Computed values

Formula, Space group, Functional, Calculated hydrostatic deformation potential of the lowest direct gap (dE/d ln V) [eV], Bulk modulus (K) [GPa]
Ba3ZnNb2O9, "P-3m1, no. 164", DFT (r2SCAN), -2.36, 148
RbMg3CdSb3, "Pmm2, no. 25", r2SCAN+rVV10, 0.46, 25.2